Computed values

HfPt6Cu (P4/mmm), neutral Cu vacancy, 32-atom cell, from the pure elements
functional: DFT (PBEsol)
formation energy: 1.20 eV

BaCu$_2$GaS$_4$ (I$\bar{4}$2m), neutral Ga-on-S antisite defect (GaS), relative to the pure elements, supercell of 32 atoms
functional: r2SCAN meta-GGA
formation energy: 1.88 eV

ordered Sc$_{0.375}$In$_{0.375}$Al$_{0.25}$N (P3m1), neutral Sc-on-Al antisite defect (ScAl) (site 1 of 2), relative to the pure elements, supercell of 32 atoms
functional: r2SCAN meta-GGA
formation energy: -0.55 eV

InGa3AsSb3 (Pmm2), neutral Sb vacancy (site 2 of 3), 32-atom cell, from the pure elements
functional: SOGGA11
remark: doubtful: it includes the strain energy of another functional's geometry
formation energy: 1.34 eV

TiNbGa$_6$ (P4/mmm), neutral Ti-on-Ga antisite defect (TiGa) (next to 8 Ga and 4 Ti), relative to the pure elements, supercell of 32 atoms
functional: PET-OMat-S (machine-learned potential)
formation energy: -0.04 eV

Mg$_{14}$GaSn (P$\bar{6}$m2), neutral Mg vacancy (VMg) (next to 2 Ga and 10 Mg), relative to the pure elements, supercell of 32 atoms
functional: MS-PBEl
remark: doubtful: it includes the strain energy of another functional's geometry
formation energy: 0.68 eV

Fe$_3$PtPdNi$_3$ (P4mm), neutral Ni-on-Fe antisite defect (NiFe) (next to 4 Fe, 4 Ni and 4 Pd), relative to the pure elements, supercell of 32 atoms
functional: HSE06 hybrid DFT
remark: doubtful: it includes the strain energy of another functional's geometry
formation energy: 0.10 eV

MgGaAlO4 (C2/m), neutral O vacancy (next to 1 Al, 1 Ga and 2 Mg), 42-atom cell, from the pure elements
functional: SevenNet-l3i5+D3(BJ) (machine-learned potential)
formation energy: 5.97 eV

TaNbInC (P$\bar{6}$m2), neutral C vacancy (VC), relative to the pure elements, supercell of 32 atoms
functional: DFT (PBEsol)
formation energy: 2.51 eV

ordered Sn$_{0.3}$Ge$_{0.1}$Si$_{0.6}$ (Cm), neutral Sn vacancy (VSn) (site 1 of 3), relative to the pure elements, supercell of 30 atoms
functional: r2SCAN meta-GGA
formation energy: 3.12 eV

K2SnSeTe (P-1), neutral Sn-on-Se antisite, 30-atom cell, from the pure elements
functional: r2SCAN meta-GGA
formation energy: 3.62 eV

KLuO$_2$ (R$\bar{3}$m), neutral O vacancy (VO), relative to the pure elements, supercell of 28 atoms
functional: TM
remark: doubtful: it includes the strain energy of another functional's geometry
formation energy: 6.63 eV